Simulation summary

We ran DFT (PBEsol) on TiMo6 (R-3m) (on the lattice of VMo6) and found that its electrical resistivity at 300 K is 6.0 uOhm cm.
We ran DFT (r2SCAN) on trigonal GaIn2Sc3N6 (#156) (+2.25% shear strain between [1-100] and [0001]) and found that its static k value is 12.6.
We ran r²SCAN+D3(BJ) on orthorhombic BiN2F5 (#71) (+3.6% shear strain between [010] and [100]) and found that its frequency of the lowest Γ-point optical mode (negative values denote imaginary frequencies) is 45.64 cm⁻¹.
We ran hybrid DFT (HSE06) on hexagonal Ti2Hf3Sc (#189) (remark: doubtful: it includes the strain energy of another functional's geometry) and found that its E_form is 0.03 eV/atom.